{"compound": "Hf2CN", "space_group": "R-3m", "system": "(11-20) surface, 4.8 Å film", "method": "DFT (PBEsol)", "density of states within about 0.2 eV of the Fermi energy [states/eV per atom]": 0.467}
{"compound": "nickel monosilicide", "system": "(001) film, about 8 Å thick, with Ge for the outermost Si", "method": "DFT-LDA", "remark": "doubtful", "density of states within about 0.2 eV of the Fermi energy [states/eV per atom]": 0.407}
{"compound": "trigonal HfSeTe", "space_group": "P3m1, #156", "system": "sheet, 2 layers", "method": "LDA (VWN)", "density of states within about 0.2 eV of the Fermi energy [states/eV per atom]": 0.220}
{"compound": "orthorhombic silver metagermanate (100) surface", "space_group": "Pmmn, #59", "system": "7.6 Å film", "method": "DFT (PBE)", "remark": "doubtful", "density of states within about 0.2 eV of the Fermi energy [states/eV per atom]": 0.139}
{"compound": "AgCd", "space_group": "Pm-3m", "system": "(110) surface, 14.1 Å film", "method": "DFT (PBEsol)", "remark": "doubtful", "density of states within about 0.2 eV of the Fermi energy [states/eV per atom]": 0.297}
{"compound": "tetragonal CaMn2Ge2 (100) surface", "space_group": "I4/mmm, #139", "system": "7.9 Å film", "method": "DFT (PBE)", "density of states within about 0.2 eV of the Fermi energy [states/eV per atom]": 0.594, "spin polarisation near the Fermi level [%]": -23.34, "maximum spin magnetic moment on a single atom [μB]": 3.154}
{"compound": "CoNi2Al2", "space_group": "Imm2", "system": "(010) surface, 7.0 Å film", "method": "DFT (PBE)", "density of states within about 0.2 eV of the Fermi energy [states/eV per atom]": 1.150}
{"compound": "SnSTe", "space_group": "P3m1", "system": "sheet, 5 layers", "method": "DFT (r2SCAN)", "density of states within about 0.2 eV of the Fermi energy [states/eV per atom]": 0.235}
{"compound": "hexagonal TaW2N3 (10-10) surface", "space_group": "P-62c, #190", "system": "13.0 Å film", "method": "DFT (PBE)", "density of states within about 0.2 eV of the Fermi energy [states/eV per atom]": 0.511}
{"compound": "monoclinic Ta2VC3 (010) surface", "space_group": "C2/c, #15", "system": "9.3 Å film", "method": "DFT (PBE)", "density of states within about 0.2 eV of the Fermi energy [states/eV per atom]": 0.415}
{"compound": "tetragonal AuCuBi (100) surface", "space_group": "P4/nmm, #129", "system": "8.4 Å film", "method": "DFT (PBE)", "density of states within about 0.2 eV of the Fermi energy [states/eV per atom]": 0.363}
{"compound": "CdSnGe2Te2", "space_group": "R3m", "system": "sheet, 1 layer", "method": "DFT-LDA", "density of states within about 0.2 eV of the Fermi energy [states/eV per atom]": 0.461}
{"compound": "orthorhombic HfW (100) surface", "space_group": "Cmmm, #65", "system": "10.0 Å film", "method": "DFT (PBE)", "density of states within about 0.2 eV of the Fermi energy [states/eV per atom]": 1.367}
{"compound": "monoclinic Hf2ZrSe3Te3", "space_group": "Cm, #8", "system": "sheet, 1 layer", "method": "PBE+D3(BJ)", "density of states within about 0.2 eV of the Fermi energy [states/eV per atom]": 0.184}
{"compound": "rhombohedral copper gallium oxide", "space_group": "R3m, #160", "system": "sheet, 1 layer", "method": "DFT-LDA", "density of states within about 0.2 eV of the Fermi energy [states/eV per atom]": 0.365}
{"compound": "Pt2Si", "space_group": "I4/mmm", "method": "DFT (PBE)", "density of states within about 0.2 eV of the Fermi energy [states/eV per atom]": 0.252, "mean Fermi speed [10⁵ m/s]": 10.38}